At the HSE12s level, LaPtSn2 in P21/m, monoclinic shows a DOS within ~0.4 eV of EF of 0.308 states/eV per atom.
According to DFT-PBEsol, Rh2InP in Pmmn, orthorhombic has a DOS within ~0.4 eV of EF of 0.321 states/eV per atom.
According to DFT-HSE06, a Zn dopant on a Cu site (Zn_{Cu}) (next to 8 Cu) in D03 Cu3Al (16.7% Zn) has a DOS within ~0.4 eV of EF of 0.184 states/eV per atom.
At the r2SCAN+rVV10 level, a neutral Mn vacancy defect (Vac_{Mn}) in ZrMnPt2 in P4/mmm, tetragonal (32-atom cell) shows a DOS within ~0.4 eV of EF of 0.530 states/eV per atom, a spin polarization around the Fermi energy of -54.80 %, a net spin magnetic moment per cell of 21.38 μ_B and a highest spin moment of any atom of 3.966 μ_B.
According to DFT-HSE06, Co4ZnGa3 in P4/mmm, tetragonal has a DOS within ~0.4 eV of EF of 0.212 states/eV per atom.
According to r2SCAN+SOC, ordered Ta0.5Nb0.5W in P4/mmm, tetragonal has a DOS within ~0.4 eV of EF of 0.750 states/eV per atom.
According to vdW-DF2, a neutral O interstitial in Mo3VS6Se2 in P3m1 (36-atom cell) (remark: doubtful: the cells may differ in a second way, such as a distortion that only some of them made, so their differences needn't come from the stated change) has a DOS within ~0.4 eV of EF of 0.202 states/eV per atom, a spin polarization around the Fermi energy of -20.89 %, a net spin magnetic moment per cell of 2.431 μ_B and a highest spin moment of any atom of 0.665 μ_B.
According to OFR2, a Pb dopant on a Bi site (Pb_{Bi}) in Ti6ZnBi in Pm-3, cubic (1 in 4) has a DOS within ~0.4 eV of EF of 1.378 states/eV per atom.
At the rMS-RPBEl level, Ni substituting for V in AlB2-type VB2 in P6/mmm (1 in 8) shows a DOS within ~0.4 eV of EF of 0.380 states/eV per atom.
According to DFT-PBEsol, Hf3Mo2Pd in Cmmm, orthorhombic has a DOS within ~0.4 eV of EF of 0.983 states/eV per atom.
At the OFR2 level, a neutral Bi vacancy defect (Vac_{Bi}) in AuNiBi in F-43m, cubic (24-atom cell) shows a DOS within ~0.4 eV of EF of 0.654 states/eV per atom.
At the DFT-r2SCAN level, a neutral Te vacancy defect (Va_{Te}) (site 5 of 7) in WV3SeTe7 in Cm, monoclinic (36-atom cell) shows a DOS within ~0.4 eV of EF of 0.293 states/eV per atom, a spin polarization around the Fermi energy of 44.57 %, a net spin magnetic moment per cell of 11.02 μ_B and a highest spin moment of any atom of 1.837 μ_B.
At the DFT-HSE06 level, Mg4Au2Sn in R-3m shows a DOS within ~0.4 eV of EF of 0.289 states/eV per atom.
At the DFT-HSE06 level, a neutral Au vacancy defect (Vac_{Au}) (site 1 of 3) in CaAu6Zn6 in C2/m, monoclinic (26-atom cell) shows a DOS within ~0.4 eV of EF of 0.269 states/eV per atom.
At the MGGAC level, CaAg5F8 in I-4, tetragonal shows a DOS within ~0.4 eV of EF of 0.451 states/eV per atom.
According to r2SCAN+D3(BJ)-ATM, S substituting for B in HfB2 in P-3m1 (1 in 36) has a DOS within ~0.4 eV of EF of 0.167 states/eV per atom.
At the DFT-HSE06 level, Zr2NiPt in Pmc21, orthorhombic shows a DOS within ~0.4 eV of EF of 0.572 states/eV per atom.
At the vdW-DF3-opt2 level, a neutral Pd vacancy defect (Vac_{Pd}) (site 2 of 5) in Sc3Pd12Sb in P4/mmm, tetragonal (32-atom cell) shows a DOS within ~0.4 eV of EF of 0.503 states/eV per atom.
According to BLYP, ScTeS in Cmcm, orthorhombic has a DOS within ~0.4 eV of EF of 0.316 states/eV per atom.
According to HISS, a neutral N interstitial in Sr2Ca6IrPd in Fm-3m (40-atom cell) has a DOS within ~0.4 eV of EF of 0.566 states/eV per atom.
According to DFT-HSE06, a Mn dopant on a Ru site (Mn_{Ru}) in Ta2CrRu in Fm-3m, cubic (1 in 8) has a DOS within ~0.4 eV of EF of 0.178 states/eV per atom.
At the MVS level, Sc3ZrO in Cm, monoclinic shows a DOS within ~0.4 eV of EF of 0.941 states/eV per atom.
According to DFT-HSE06, Li substituting for Cu (4-fold site) in La2PdCu3As4 in C222 (1 in 9) has a DOS within ~0.4 eV of EF of 0.176 states/eV per atom.
According to DFT-HSE06, Ir4Ag2Rh in Cmcm has a DOS within ~0.4 eV of EF of 0.752 states/eV per atom.